{"formula": "reactant complex of the gas-phase protolysis Pt(CH3O)(MeCp)(CH3)2 + CH3OH → Pt(CH3O)2(MeCp)(CH3) + CH4", "case": "multiplicity: singlet", "xc": "r²SCAN-D4//ωB97X-D3(BJ)", "remark": "not checked against measurements", "H − H(separated reactants) at 298 K [kJ/mol]": -45.3}
{"formula": "α-cristobalite SiO2(101) with 4.9 single silanols per nm²", "case": "band of the Si-O stretch of O bonded to Hf and Si (one mode per cell) at the reacting site after the step O-H* + Hf(MeCp)2Me(OMe) → O-Hf(MeCp)2Me* + MeOH, 1.6 nm² cell", "xc": "rev-vdW-DF2", "remark": "the product may have lower forms", "mean length of the bonds involved in the stretch [Å]": 1.612}
{"formula": "TS2 of aqueous H3PO4/H3O⁺ etching of the Si-N bond in Si(NHSiH3)2(NH2)-NH2, a silicon nitride cluster", "case": "3 further explicit waters, etchant at 1 mol/L, its parts already together, associative path; at this point: Si-N breaks", "xc": "ωB97M-V/SMD//B3LYP-D4", "Si-N Wiberg bond order (bond to the leaving group)": 0.09, "IAO atomic charge at the Si centre [e]": 1.80, "intrinsic atomic orbital (IAO) charge of the departing nitrogen [e]": -0.86}
{"formula": "dissociation of adsorbed CH3C(CH2)N into adsorbed CH3CN and CH2 on Si-terminated CoSi2(111) with 2.7 preadsorbed Co atoms per nm²", "case": "slab cell with a surface area of 1.12 nm²", "xc": "rev-vdW-DF2", "C–C distance at the transition state (breaking bond) [Å]": 2.05, "imaginary frequency of the transition state (magnitude, rigid slab) [1/cm]": 261, "transition-state net Bader charge of the adsorbate [e]": -1.39, "ZPVE correction to the forward barrier height [eV]": -0.09}
{"formula": "amorphous phase of LaAlO3", "case": "reaction La-O + HCl → La-Cl + H-O of one molecule with one La-O bond, single reaction site picked for a low TS: breaking bond 2.28 Å, first shell of attacked La 6 O, first shell of leaving O 3 La, angles to the bond at leaving atom 103° and 114°", "xc": "PBE0-D3(BJ) on r²SCAN+rVV10 geometries", "remark": "a learned potential made the glass", "calculated HOMO–LUMO gap at Γ of the initial molecule-free cell [eV]": 6.04}
{"formula": "β-Si3N4(10-10) with 4.5 NH2 and 4.5 NH per nm²", "case": "band of the symmetric N-H stretch of NH2 bonded to Si (2 modes per cell) at the reacting site after the step N-H* + HfCl4 → N-HfCl3* + HCl, 1.3 nm² cell", "xc": "DFT (PBEsol)", "remark": "the product may have lower forms", "mean length of the bonds involved in the stretch [Å]": 1.021}
{"formula": "beta-Ga2O3", "sg": "C2/m", "case": "Li on Ga's site next to Zr on Ga's site, charge +1, spin 1, on the Ga site with 4 O at a mean 1.84 Å and the Ga site with 6 O at a mean 2.00 Å, about C1 symmetry, nucleus: Ga with 4 O at 1.81 to 1.89 Å, 3.54 Å from the atom with the most spin", "xc": "hybrid DFT (HSE06)", "remark": "the isotropic part lacks core polarization", "isotropic hf interaction constant a of ⁶⁹Ga [MHz]": -40.5, "Ga-69 dipolar hyperfine constant A_dip (A∥ = A_iso + 2A_dip) [MHz]": 0.68}
{"formula": "cubic Y2O3", "sg": "Ia-3", "case": "Ge on Y's site next to Si on Y's site, charge +1, spin 1/2, on the Y site with 6 O at a mean 2.28 Å and the Y site with 6 O at a mean 2.28 Å, about C1 symmetry, nucleus: Ge with 3 O at 1.82 to 1.89 Å, part of the defect and with the most spin", "xc": "r²SCAN on HSE06 geometries", "remark": "this charge is never the stable one; the sign means little, as η is near 1", "⁷³Ge NQCC (eQV_zz/h) [MHz]": 20.8}
{"formula": "Si2CN4", "sg": "Aea2, orthorhombic", "case": "Mg atom occupying a C lattice site (Mg_C)", "xc": "DD-RSH-CAM", "remark": "this charge state isn't settled", "nearest-neighbour Mg–N distance, charge state +4 [Å]": 2.12, "Mg off-site displacement, q = +4 [Å]": 3.01, "nearest-neighbour Mg–N distance, charge state +3 [Å]": 2.11, "Mg off-site displacement, q = +3 [Å]": 2.89, "nearest-neighbour Mg–N distance, charge state +2 [Å]": 2.10, "Mg off-site displacement, q = +2 [Å]": 2.82}
{"formula": "ZrN", "sg": "Fm-3m", "case": "Rh migration by the vacancy mechanism, on N's site, paired with a vacancy of N", "xc": "RPBE on r²SCAN geometries", "remark": "not checked against measurements; activation energies built on it missed their lab check", "migration barrier in all three dimensions [eV]": 3.04, "highest transition-state energy among the impurity hops, referenced to the ground-state impurity–vacancy complex [eV]": 2.10}
{"formula": "reaction Al(N(CH3)2)3* → Al(N(CH3)2)2* + N(CH3)2* on Al/Sc-terminated Al3Sc(111) precovered with 10.3 Sc per nm²", "case": "slab cell with a surface area of 2.03 nm²", "xc": "harmonic transition-state theory on rev-vdW-DF2", "remark": "this method missed its lab check on clean surfaces' barriers; the surface itself rearranges; may be too fast, as any rise to the separated fragments isn't counted", "log₁₀ of the forward rate constant kf (s⁻¹) at 200 °C": 10.6, "log₁₀ of the forward rate constant kf (s⁻¹) at 300 °C": 11.0, "log₁₀ of the forward rate constant kf (s⁻¹) at 400 °C": 11.2, "log10 of the reaction probability per incident gas molecule at 300 °C": 0.0}
{"formula": "the aqueous equilibrium [Y(C3H3O4)(H2O)7]²⁺ ⇌ [Y(C3H2O4)(H2O)5]⁺ + 2 H2O + H⁺", "case": "ligand, in any protonation state: malonate", "xc": "PBE0-D3(BJ)/SMD//B3LYP-D4 with no outer waters and a literature proton hydration energy", "remark": "the same calculation in ωB97M-V/SMD missed its lab check; the method's mean absolute error on like measurements is 4.1 log units", "acid dissociation exponent at 25 °C": 0.4}
{"formula": "HCl adsorbed on clean Ge(100)-p(2×2) with tilted dimers, 6.3 molecules nm⁻²", "case": "removal of one surface atom as GeH2Cl(g), 1.28 nm² slab cell", "xc": "rev-vdW-DF2//r²SCAN+rVV10", "remark": "not checked against measurements; a rebuilt layer, which a real surface needn't reach; an upper bound", "removal energy of the most easily removed site found, with surface species providing any ligands [eV]": 2.62}
{"formula": "rhodium silicide RhSi", "sg": "Pnma, orthorhombic", "case": "In atom occupying a Rh lattice site (In_Rh)", "xc": "DFT (r2SCAN)", "remark": "not checked against measurements", "heat of solution of indium (references: bulk In and bulk Rh) [eV]": 2.99}
{"formula": "sapphire (Al2O3)", "case": "Zn atom occupying an Al lattice site next to a Cl atom occupying an O lattice site (Zn_Al–Cl_O), most stable geometry for each charge state", "xc": "hybrid DFT (HSE06)", "remark": "the supercell may bias an open shell's anisotropy; not checked against measurements", "Fermi level above EV at which the stable charge state changes between +1 and 0, for a hydrostatic volume change of -1.5% [eV]": 0.759, "Fermi level above EV at which the stable charge state changes between +1 and 0, for a hydrostatic volume change of +1.5% [eV]": 0.828, "ε(+1/0) − E_VBM at -2% biaxial (001) strain [eV]": 0.677, "ε(+1/0) − E_VBM at +2% biaxial (001) strain [eV]": 0.706, "ε(+1/0) − E_VBM for the lowest-energy orientation under [100] uniaxial stress at -1% strain [eV]": 0.764, "ε(+1/0) − E_VBM for the lowest-energy orientation under [100] uniaxial stress at +1% strain [eV]": 0.776}
{"formula": "baddeleyite (ZrO2)", "case": "Nb atom occupying a Zr lattice site next to a Cl atom occupying an O lattice site (Nb_Zr–Cl_O), charge -1, spin 1/2, on the O site with 3 Zr at a mean 2.09 Å, about C1 symmetry, nucleus: Zr with 6 O at 2.03 to 2.26 Å and 1 Cl at 2.61 Å, 3.62 Å from the atom with the most spin", "xc": "r²SCAN on HSE06 geometries", "remark": "hardly checked against measurements for such a metal; the isotropic part is numerically unsure by about 3 MHz; the isotropic part lacks core polarization; in a test radical the isotropic part was over 25% off the all-electron value", "isotropic component of the ⁹¹Zr hyperfine tensor [MHz]": -10.7}
{"formula": "the reaction AlH3(N(CH3)3)* → AlH3* + N(CH3)3* on Al-terminated Al3Ti(110) precovered with 3.6 CH3CH(CH3)O per nm²", "case": "1.4 nm² cell", "xc": "RPBE//rev-vdW-DF2", "remark": "the layer rearranges into a higher form than its reference, and a lower one may exist; the barrier may be far too high, as the top wasn't joined to the reactant; no saddle, as the path falls straight to the products", "barrier along the proposed path, relative to the gas-phase reactant [eV]": 1.46}
{"formula": "the reaction N2O* → NO* + N* on Mo(110) precovered with 2.3 (Cp) per nm²", "case": "1.75 nm² cell", "xc": "harmonic transition-state theory on optB88-vdW//rev-vdW-DF2", "remark": "the same calculation in rev-vdW-DF2 missed its lab check on clean surfaces' barriers", "log10 of the reverse reaction rate per site in s⁻¹ at unit coverages and 300 °C": -8.3, "base-10 logarithm of the reaction probability per incident gas molecule at 300 °C, if not blocked by the layer": 0.0}
{"formula": "bare Ru(0001)", "case": "band of the antisymmetric C-H stretch of CH3 bonded to Si (2 modes per cell) at the reacting site after the step SiHMe3 → SiMe3* + H*, 1.0 nm² cell", "xc": "r²SCAN+rVV10", "remark": "the product may have lower forms", "mean length of the bonds involved in the stretch [Å]": 1.094, "Cartesian IFC between the bonded atoms in the bond direction [eV/Å²]": 30.3}
{"formula": "amorphous In-Ga-Zn oxide (In:Ga:Zn = 5:1:6)", "case": "In atom (bonded to 5 O; 3.53 Å from the defect) at an O vacancy with one H 3.7 Å away (charge -1; as H on metal; the missing O was bonded to 2 In and 2 Zn; the metals nearest to the vacant site are Zn at 1.8 Å, In at 2.0 Å, Zn at 2.3 Å, In at 2.7 Å and In at 3.4 Å)", "xc": "HSE06 on r²SCAN geometries", "remark": "such values missed their lab check, which had only other elements; a learned potential made the glass; it may ionize in a larger cell; metals trap two of the electrons, and in HSE06 such forms are almost never as stable as charge +1", "QCC C_Q for In-115 [MHz]": 233}
{"formula": "β-PbF2(111)", "case": "reaction PbBr2* → Pb vacancy + PbBr2(g) at a top Pb atom (originally bonded to 7 F), 1.35 nm² cell", "xc": "RPBE//r²SCAN+rVV10", "remark": "not checked against measurements; may include a rearrangement of the surface; the vacancy's form may be peculiar to r2SCAN+rVV10", "desorption energy (E_des) of the etch product [eV]": 0.98}
{"formula": "Pd", "sg": "Fm-3m", "case": "He trapped at a vacancy, He next to 12 Pd", "xc": "r²SCAN+rVV10 on rescaled r²SCAN geometries", "remark": "not checked against measurements; run without spin, though r2SCAN would give the crystal moments", "interstitial He–vacancy binding energy without zero-point correction (positive = attractive) [eV]": 2.66, "He–vacancy binding energy (relative to interstitial He, positive for attraction, with r2SCAN ZPE correction) [eV]": 2.68}
{"formula": "gaseous SbCl2", "case": "name: antimony dichloride", "xc": "binary-encounter-Bethe (BEB) theory on G0W0 levels//ωB97X-D3(BJ)", "remark": "not checked against measurements", "10 eV total electron ionisation (EI) cross-section [Å²]": 0.215, "12 eV total electron ionisation (EI) cross-section [Å²]": 0.627, "15 eV total electron ionisation (EI) cross-section [Å²]": 2.48, "20 eV total electron ionisation (EI) cross-section [Å²]": 5.47, "30 eV total electron ionisation (EI) cross-section [Å²]": 9.12, "50 eV total electron ionisation (EI) cross-section [Å²]": 11.5}
{"formula": "amorphous Ga-Zn-O with Ga:Zn = 2:1", "case": "Ga atom (neighbours O at 1.82, 1.87 and 1.88 Å; H at 1.54 Å; nearest metal Ga at 2.72 Å; 1.54 Å from the defect) at an O vacancy with one H 3.5 Å away (charge -1; as H on metal; the missing O was bonded to 2 Ga and 1 Zn; the metals nearest to the vacant site are Ga at 1.3 Å, Ga at 1.8 Å, Zn at 2.1 Å, Ga at 3.2 Å and Ga at 3.5 Å)", "xc": "HSE06 ΔSCF on r²SCAN geometries", "remark": "not checked against measurements; a learned potential made the glass; metals trap two of the electrons; without the cell's charged background, about 0.2 eV higher per unit of positive charge", "Ga 2p core-level binding energy shift relative to the Ga average in the defect-free film [eV]": -0.48}